Computed values

Formula; Symmetry; System; Theory; Remark; Result
the aqueous oxidation of the Si-Si bond of Si(OH)-Si under the dimer of a nine-atom cage cut from Si(100) and capped with H (a cluster model of silicon) by H2O2; -; 3 further explicit waters, etchant at 1 mol/L, multistep oxidation; ωB97M-V/C-PCM//B3LYP-D4; "this method missed its lab check; the change with temperature is unreliable"; common logarithm of the transition-state theory (TST) rate per bond per second in 1 molar etchant at 80 °C -3.4
ZnInGaO4; R3m, #160; cobalt at the gallium position (Co_Ga), charge-neutral defect with 2 unpaired electrons, ordered configuration, averaged over crystal directions; PBEsol (partly with r2SCAN force constants) + T-matrix and Boltzmann transport; "the same calculation in r2SCAN missed its lab check; leaves out scattering by the defect's spin or reorientation; the real, disordered material conducts heat much less well"; "phononic thermal conductivity at 300 K with 1 × 10¹⁷ defects per cubic centimeter 23.2 W/(m K); lattice thermal conductivity (LTC) with 1 × 10^18 defects/cm^3 at T = 300 K 23.2 W/(m K); 300 K lattice thermal conductivity at a defect density of 1E19 cm-3 23.2 W/(m K); κL at 300 K with 1 × 10²⁰ defects/cm³ 22.8 W/(m K); phonon thermal conductivity at 300 K and a defect density of 1 × 10²¹ cm⁻³ 20.2 W/(m K)"
gaseous Fe(OH)(Me-amd); -; name: (N,N'-dimethylacetamidinato)(hydroxo)iron; ωB97M-V//ωB97X-D3(BJ); -; "Fe 3d contribution to the orbital from which the electron is removed in vertical ionisation 94 %; Fe 4s contribution to the orbital from which the electron is removed in vertical ionisation 6 %; r_rms (ionized orbital, vertical ionization) 0.9 Å"
alpha-quartz SiO2; -; platinum at the silicon position (Pt_Si), charge 0, spin 1, about C2 symmetry, nucleus: Si with 4 O at 1.61 to 1.63 Å, 3.17 Å from the atom with the most spin, mean of 2 alike; DD-PBE0 on HSE06 geometries; -; spin density integrated over the atom's Voronoi cell 0.000 electrons
reaction MoBr4(g) + 2 chd(g) → Mo(s) + 2 C6H6(g) + 4 HBr(g); -; chd: 1,3-cyclohexadiene; RPBE//rev-vdW-DF2; this method missed its lab check, putting depositions too far uphill; "electronic contribution to the reaction energy 0.52 eV; reaction free energy at 200 °C with each gas at 1 bar -1.60 eV; reaction free energy at 300 °C with each gas at 1 bar -1.95 eV; reaction free energy at 400 °C with each gas at 1 bar -2.31 eV"
clean (0001) surface of ruthenium; -; "reaction [C6H17N2Si]* + Ru(cymene)(chd) → [C6H17N2Si]Ru(cymene)* + chd (Ru(cymene)(chd) = (1,3-cyclohexadiene)(p-cymene)ruthenium) at a full inhibitor layer of bis(dimethylamino)dimethylsilane (bound by SiMe2(NMe2)2 → SiC6H17N2* + ½ H2; 1.9 per nm²), 1.57 nm² supercell"; optB88-vdW//r2SCAN+rVV10; not checked against measurements; ΔEr for non-interacting reactants going to non-interacting products 2.37 eV
bare Cu(111); -; intact adsorbed HfCp2Cl2, coverage 1.14 per nm²; r2SCAN on r2SCAN+rVV10 geometries; -; surface work function in the presence of the adsorbate 3.95 eV
beta-Si3N4; P63/m, #176; silicon monovacancy next to an interstitial hydrogen atom (V_Si–H_i), most favourable atomic arrangement for each defect charge; HSE06; not checked against measurements; "Ω_rel for q = -3 with EF at the valence-band maximum 5.1 Å^3; defect relaxation volume in charge state -3 at EF = E_CBM -1.5 Å^3; dΔE_f/dε for (001) in-plane biaxial strain (positive in tension), q = -3, εF = 0 at the VBM -70 meV/%; rate of change of the formation energy with uniaxial-stress tensile strain along [100], q = -3, Fermi energy at the valence band edge, lowest value over orientations -45 meV/%; maximum strain derivative of the defect formation energy over orientations, uniaxial tension along [100], charge state -3, Fermi level at the VBM 30 meV/%"
free pair of neutral argon and arsenic atoms; -; lowest electronic state found, unrestricted calculation; scalar-relativistic r2SCAN; -; "excess of α over β electrons at an interatomic distance of 3 Å 3; excess of α over β electrons at an interatomic distance of 3.25 Å 3; excess of α over β electrons at an interatomic distance of 3.5 Å 3"
4L-WSe2 with stacking order AbA-BaB-AcA-CaC; -; stacking notation starts at the bottom, capitals mark anions; rev-vdW-DF2; not checked against measurements; "V_2 − V_1 (mean electrostatic potential at each layer's atoms, layers numbered from the bottom) 9.2 mV; V_3 − V_2 (mean electrostatic potential at each layer's atoms, layers numbered from the bottom) -51.8 mV; V_4 − V_3 (mean electrostatic potential at each layer's atoms, layers numbered from the bottom) -10.7 mV"
Si0.5Ge0.5(100)-(2×1):H (one H per dimer atom); -; etch step (*GeH)(*Si)2SiF + HF(g) → (*Si)2SiF2 + *GeH2 (HF breaking the Si-Ge dimer bond), scission of the 2.46 Å bond at the Si center initially coordinated by one F (1.62 Å), two Si (2.35, 2.36 Å) and one Ge (2.46 Å), 1.22 nm² cell; transition-state theory on r2SCAN+rVV10; "this method missed its lab check on barriers; one random arrangement of the alloy"; "log10 reaction rate (s⁻¹ per free site, from gas, 1 Torr, 25 °C) -12.8; log10 reaction rate (s⁻¹ per free site, from gas, 1 Torr, 250 °C) -5.9; log10 reaction rate (s⁻¹ per free site, from gas, 1 Torr, 600 °C) -2.1; log₁₀ of the surface reaction rate constant k (s⁻¹) from the adsorbed state at 25 °C -9.2; log₁₀ of the surface reaction rate constant k (s⁻¹) from the adsorbed state at 250 °C 0.2; log₁₀ of the surface reaction rate constant k (s⁻¹) from the adsorbed state at 600 °C 5.2"
RP-phase Sr2TiO4 with 4 Ca_Sr per 4 f.u.; -; lowest arrangement found, stress-free, space group P-421m, the ideal Ruddlesden-Popper cell's axes a ≤ b; PBEsol on r2SCAN+rVV10 geometries; not checked against measurements; "average titanium Born charge along a 6.95 e; mean Born charge of titanium in the b direction 6.95 e; mean Born effective charge Z*cc of Ti 5.21 e; average oxygen Born charge along a -2.91 e; mean Born charge of oxygen in the b direction -2.91 e; mean Born effective charge Z*cc of O -2.64 e"
free-standing (011) slab of monoclinic (P21/c) ZrO2 with 8 cation layers; -; -1.5% equibiaxial strain, adsorbate-free; HSE06 on r2SCAN+rVV10 geometries; not checked against measurements; "surface energy γ (mean of both faces, relative to the equally strained crystal) 1.50 J m⁻²; total energy minus that of the strain-free bulk P21/c structure 450.3 meV per cation; ΔE_bulk of the parent crystal at the same strain vs. the strain-free m-phase (P21/c) 19.0 meV per cation; magnitude of the vacuum-level offset between the two faces 0.00 eV"
Mo(N(CH3)2)4 adsorbed on Si-terminated tetragonal MoSi2(112); -; -; rev-vdW-DF2; "this method missed its lab check; some starts fell apart, so it may be short-lived"; "adsorbate binding energy (negative = attractive) -1.70 eV; ΔE_form (ref. Mo(s), CH4(g), NH3(g), H2(g)) 7.50 eV"
diamond cubic Si; Fd-3m, #227; selenium substitutional (Se_Si), spin magnetic moments of 0 and 1 μB in charge states +2 and +1, respectively; HISS; such values missed their lab check; "relaxation energy in charge state +2, from the equilibrium geometry of charge state +1 0.03 eV; Huang–Rhys factor S for relaxation in charge state +2 from the geometry of charge state +1 0.78; effective phonon energy ħΩ in charge state +2, along the +2/+1 configuration coordinate 38 meV; relaxation energy in charge state +1, from the equilibrium geometry of charge state +2 0.03 eV; Huang–Rhys factor S for relaxation in charge state +1 from the geometry of charge state +2 0.78; effective phonon energy ħΩ in charge state +1, along the +2/+1 configuration coordinate 38 meV"
a-HfO2 with a surface OH coverage of 6.7 per nm²; -; "reaction O-H* + HfCl4 → O-HfCl3* + HCl at a full inhibitor layer of acetylacetone (enol) (bound by Hacac + OH* → C5H7O2* + H2O; 3.3 per nm²), 1.19 nm² supercell"; r2SCAN+rVV10; "not checked against measurements; one patch of a glass that a learned potential made; the top may be a constrained point on the way into the layer"; "transition-state energy relative to the separated reactants 0.00 eV; change in transition-state energy due to the inhibitor (inhibited − uninhibited, most favorable site on each) 1.65 eV"
the Y adatom on Y-terminated CrB-type YSi(010); -; ideal cut, lowest-energy termination; PBEsol + transition-state theory with r2SCAN vibrations; "the same calculation in r2SCAN missed its lab check on pure metals' adatoms; this ideal face wouldn't be stable in equilibrium"; "log10 of the in-plane defect diffusivity perpendicular to [001] in cm²/s at 300 °C -11.9; log10(δD_s / cm³ s⁻¹) at 100 °C across [001], stoichiometric crystal -59.7; log10(δD_s / cm³ s⁻¹) at 300 °C across [001], stoichiometric crystal -42.0; log10(δD_s / cm³ s⁻¹) at 400 °C across [001], stoichiometric crystal -37.0"
gaseous Zr(OMe)4(NMe3); -; -; PBE0-D3(BJ); -; "permanent dipole moment 1.32 D; energy of the highest-lying occupied molecular orbital -7.12 eV; theoretical HOMO–LUMO gap 6.85 eV; ZPVE 755.3 kJ/mol; S⦵(298 K) 673 J/(mol K); harmonic wavenumber of the strongest infrared band 1193 cm⁻¹"
a-Al2O3 with a surface OH coverage of 7.2 per nm²; -; "reaction MoOF4 → MoOF3* + F* at a full inhibitor layer of acetylacetone (enol) (bound by Hacac + OH* → C5H7O2* + H2O; 3.6 per nm²), less one molecule per cell,, 1.11 nm² supercell"; rev-vdW-DF2//r2SCAN+rVV10; "not checked against measurements; in the adsorbed product the ligand only bridges to the surface; one patch of a glass that a learned potential made; the slab has a lower form"; ΔEr for forming the adsorbed products from the non-interacting reactants -1.30 eV
gaseous Ga2(dmap)2(Me)4; -; from the crystal with space group P21/c, 4 formula units per primitive cell, hypothetical packing copied from the In analogue, an ordered model of a disordered crystal; rev-vdW-DF2; -; "total dipole moment 0.00 D; average Ga-O bond distance 2.023 Å; average Ga-C bond distance 1.979 Å; average Ga-N bond distance 2.605 Å"